DFT results

Task: estimate the harmonic transition-state theory on optB88-vdW//rev-vdW-DF2 result for cleavage of CCCCC* into CCC* and C2* on PtSi(011) terminated by Si (axis convention b < a < c) (remark: the same calculation in rev-vdW-DF2 missed its lab check on barriers; the surface itself rearranges; a much lower path may exist).
Answer: log10 of the reverse rate coefficient in s⁻¹ per surface site at 300 °C, for unit coverages of the reacting species 2.3

Task: estimate the optB88-vdW//rev-vdW-DF2 result for C2 adsorbed on Ru(0001) (remark: the same calculation in rev-vdW-DF2 missed its lab check).
Answer: formation energy ΔEf with respect to gaseous CH₄ and H₂ 3.04 eV

Task: estimate the r2SCAN on r2SCAN+rVV10 geometries result for a surface W atom (bonded to 10 W, and to N of the adsorbate; 0.2 Å above the adsorbate-free surface's top heavy atom; one of 3 alike) beside intact adsorbed Hf(NMe2)4 on bare W(110) (coverage 0.88 per nm²) (remark: at best metastable, as a reacted form is lower).
Answer: Q_Bader of W (ground state) 0.17 e, Bader charge of W with the core hole (hole charge included) -0.44 e and difference between the highest and lowest initial-state W 4f7/2 shifts of like atoms 0.12 eV

Task: estimate the B2GP-PLYP-D3(BJ)//ωB97X-D3(BJ) result for the gas-phase dissociative ionization e⁻ + MoCl4(OEt) → MoCl4⁺ + OEt + 2 e⁻ (remark: not checked against measurements; a structure keeps a stray imaginary mode).
Answer: thermochemical threshold Eth(0 K) 11.17 eV

Task: estimate the r2SCAN-D4//ωB97X-D3(BJ) result for dissociative ionization of gaseous ZnCl(NC₄H₈) into Zn(NC₄H₈) + Cl⁺ + 2 e⁻ by electron impact (ligand: pyrrolidino) (remark: not checked against measurements).
Answer: thermochemical threshold Eth(0 K) 17.53 eV

Q: What does RPBE//r2SCAN+rVV10 give for the reaction Al(CH3)3(g) + H* → Al(CH3)2* + CH4(g) (exchange with a surface group; the molecule's C atom bonds to the surface group's H atom, and the rest of the molecule stays on the surface) at a surface P atom on H:In₀.₅Ga₀.₅P(001)-2×2 (one H adsorbed on each dimer, 1.28 nm² slab cell) (remark: not checked against measurements; one random arrangement of the alloy)?
A: The ΔE‡ (from the adsorbed state) is 0.69 eV, the apparent activation energy (TS relative to the separated reactants) is 0.55 eV and the Ea,rev (from adsorbed products) is 0.91 eV.

Q: What does r2SCAN give for an O atom (bonded to 2 In and 2 Zn; 2.74 Å from the defect) at interstitial H (charge +1; as a hydroxyl; nearest metals In at 2.3 Å, Zn at 2.5 Å, In at 2.6 Å, In at 2.6 Å and In at 2.9 Å) in amorphous oxide of In and Zn in the atomic ratio 1:1 (remark: not checked against measurements; a learned potential made the glass; without the cell's charged background, about 0.2 eV higher per unit of positive charge; with the core hole its sign may differ)?
A: The O 1s BE shift (initial state only) vs. mean O BE of the defect-free film is 0.18 eV and the O 1s binding energy shift in the initial-state approximation, relative to the same atom without the defect is 0.05 eV.

Q: What does transition-state theory on ωB97M-V//r2SCAN+rVV10 give for the reaction O-H* + AlMe2(OiPr) → O-AlMe2* + iPrOH (AlMe2(OiPr) = isopropoxodimethylaluminium) at a full inhibitor layer of acetic acid (bound by AcOH + OH* → C2H3O2* + H2O; 3.4 per nm²) on amorphous SiO₂ with 4.1×10¹⁴ OH/cm² (1.45 nm² periodic slab, gas held at 10 Pa) (remark: not checked against measurements; one patch of a glass that a learned potential made; the slab has a lower form; with estimated vibrations)?
A: The Arrhenius parameter Ea for the rate constant from the adsorbed state at 250 °C is 0.87 eV, the log10(k/s⁻¹) from the adsorbed state at 250 °C is 4.6, the common logarithm of the rate coefficient for the reverse process (per second) at 250 °C is 5.4, the Arrhenius-form activation energy for release of the gaseous product from the surface at 250 °C is 0.47 eV, the log10 of the rate coefficient for desorption of the gaseous product in s⁻¹ at 250 °C is 12.5 and the decadic logarithm of the reaction probability per incident molecule at 250 °C is -2.7.